First-principles data

O vacancy near the interface of SiO$_2$ deposited on the polar faces of Al$_{0.25}$Ga$_{0.75}$N, amorphous SiO$_2$ on Al$_{0.25}$Ga$_{0.75}$N(0001) (metal polarity), interface 1, 5.6 Å into the SiO$_2$, Si coordination 2 | hybrid DFT (HSE06) (remark: one site in one model; not converged with the cell's size; this method missed its lab check; includes rebonding) | Franck–Condon (vertical) charge transition level, +1 → +2, above the Al$_{0.25}$Ga$_{0.75}$N valence band edge: 0.57 eV | energy gained by relaxing the defect in charge state +2 from the geometry of charge state +1: 2.22 eV | mass-weighted displacement ΔQ between charge states +2 and +1: 21.3 amu^½ Å